r²SCAN with HSE06 band edges gives v_O in lanthanum oxytelluride (La₂O₂Te) in I4/mmm (remark: further charges may be stable) an emission bandwidth at 300 K for electron capture by a center of charge +2 of 0.45 eV.
r²SCAN with HSE06 band edges predicts that a Sm-for-Mg substitution in WMg3O6 in R-3, No. 148 (remark: further charges may be stable) has a photoluminescence linewidth at 300 K for recombination of a valence-band hole with the defect in charge state 0 of 0.69 eV.
r²SCAN+rVV10 with HSE06 band edges gives Co_Zr in zirconium disulfide (ZrS₂) in R3̄m an emission bandwidth at 300 K for electron capture by a center of charge 0 of 0.30 eV.
r²SCAN with HSE06 band edges gives v_O in Na₄MgTeO₆ in C2 (4c (0.23, 0.48, 0.3)) (remark: further charges may be stable) a photoluminescence linewidth at 300 K for recombination of a valence-band hole with the defect in charge state 0 of 0.69 eV.